Formula; Space group; Case; Functional; M_tot per cell [μ_B]; Largest local spin magnetic moment μ_spin [μ_B]
RbBe2BO3F2; R32, rhombohedral; neutral B monovacancy, simulation box of 36 atoms; r2SCAN; 3; 0.698
ordered MoS1.5Se0.5; P3m1, trigonal; neutral Mo monovacancy (next to 6 S), simulation box of 24 atoms; LDA; 0.000; 0.000
ordered Ga2Sn0.5Si0.5O5; Amm2, orthorhombic; N substitutional on O (site 2 of 6), doped with 3.33% nitrogen; r2SCAN; 1; 0.612
ordered Ga0.5Al0.5P; R3m, rhombohedral; neutral P monovacancy (next to 3 Al and 1 Ga), simulation box of 28 atoms; PBE; 0.999; 0.192